* L10 MnGa [P4/mmm], (110) surface, 7.7 Å film: AM05 calculated bandgap energy 0.00 eV
* 1T-HfSe<sub>2</sub> [P-3m1], freestanding sheet, 1-layer-thick film: PBE+rVV10L (remark: doubtful: it includes the strain energy of another functional's geometry) formation energy from the elements -1.27 eV per atom